Calculated properties

Task: estimate the result of a mean-field microkinetic model on rev-vdW-DF2 (worse than guessing on published processes) for W growth on W(110) by thermal ALD, half-cycle A: W(C6H6)2, half-cycle B: O2 (doses: 10 Pa for 2 s then 100 Pa for 10 s, with 5 s purges) (remark: this model missed its lab check; the growth of metal is probably false, as such processes give oxides; the model has no sink for the precursor's carbon, so any that stays limits growth; no sign that the precursor is stable; saturation is unsure, as dense layers rebuild the surface; rests on which adsorbates are assumed to crowd each other; the precursor may go on decomposing, so the real window may end far lower; the film may be impure).
Answer: top of the ALD temperature window over a 50 to 400 °C sweep 400 °C

Q: What does a mean-field microkinetic model on rev-vdW-DF2 (worse than guessing on published processes) give for Co on Co(0001) by thermal ALD, CoCp2 pulse then O3 pulse (doses: 10 Pa for 2 s then 100 Pa for 10 s, with 5 s purges) (remark: this model missed its lab check; the growth of metal is probably false, as such processes give oxides; may miss an oxide, with no Hubbard U; the model has no sink for the precursor's carbon, so any that stays limits growth; no sign that the precursor is stable; rests on which adsorbates are assumed to crowd each other; the precursor may go on decomposing, so the real window may end far lower; the film may be impure)?
A: The top of the ALD temperature window over a 50 to 400 °C sweep is 400 °C.

Task: estimate the result of a mean-field microkinetic model on RPBE//rev-vdW-DF2 (worse than guessing on published processes) for thermal ALD of Ir on Ir(211) from Ir(EtCp)(cod), then H2O (doses: 10 Pa for 2 s then 100 Pa for 10 s, with 5 s purges, cod: 1,5-cyclooctadiene) (remark: this model missed its lab check; every site acts as a step edge in the model; the precursor already loosens a ligand as it lands; the model has no sink for the precursor's carbon, so any that stays limits growth; no sign that the precursor is stable).
Answer: top of the ALD temperature window over a 50 to 400 °C sweep 400 °C